Calculated properties

HSE06 predicts that a Si dangling bond (backed by three C) near the interface of Al2O3 on 4H-SiC(0001) (0.8 Å into the 4H-SiC from interface 1, the Si face, (0001), of 4H-SiC against Al2O3, total charge 0, reaction: Si• + NH3 → Si-NH2 + H) (remark: one path at one site in one model; an end point may not be fully relaxed; the path dips below its start; not checked against measurements) has an EIS − E(DB⁰) − E(NH3, gas) of 0.40 eV.